formula & system & theory & remark & result \\
\hline
reaction cyclo[C(CH2CH3)(SiH3)CHCHCHCH]* → cyclo[C(CH2CH3)(SiH2)CHCHCHCH]* + H* on Ni/Si-terminated NiSi(010) (axes b < a < c) & - & rev-vdW-DF2 & this method missed its lab check & E$_{a}$ from the adsorbed reactant 0.07 eV; transition-state energy referenced to the vapour-phase reactant -2.65 eV \\
beta-Si$_{3}$N$_{4}$ & point defect Ce$_{Si}$ & r2SCAN & - & shortest Ce–N bond length, q = -2 2.19 Å; off-center displacement of Ce (charge state -2) 0.29 Å \\